Calculated properties

PBEsol ΔSCF on r²SCAN+rVV10 geometries run on hydroxylated (0001) surface of α-Al2O3 with a bridging OH density of 15.3 nm⁻², surface O atom (bonded to H and 2 Al, and to Hf of the adsorbate; donating 2 H bonds to O; level with the adsorbate-free surface's top heavy atom; O-Al 1.91 to 2.02 Å, O-adsorbate Hf 2.18 Å) beside the adsorbed product of the step O-H* + HfI4 → O-HfI3* + HI, adsorbed at an areal density of 0.73/nm² (remark: its lab check passed, but had no case like this; the product may have lower forms) finished: core-level O 1s binding energy (from the vacuum level of the adsorbate-free surface, calibrated to one measured line) = 536.23 eV, core-level O 1s binding-energy shift (relative to the substrate's own line) = 1.89 eV
r²SCAN ΔSCF on r²SCAN+rVV10 geometries run on bare m-ZrO2(-111) surface, O atom (in HO2; bonded to H and O, and to Zr of the surface) of reacted H2O2 (split into HO2 (on Zr) and H (on O)), adsorbed at an areal density of 0.75/nm² (remark: its lab check passed, but had no case like this; other products may be lower; less sure, as electrons probably drifted into a level that the hole pulls down) finished: core-level O 1s binding energy (from the vacuum level of the adsorbate-free surface, calibrated to one measured line) = 538.53 eV, core-level O 1s binding-energy shift (relative to the substrate's own line) = 3.38 eV, final-state (screening) part of the O 1s shift (relative to the substrate's own line) = 0.90 eV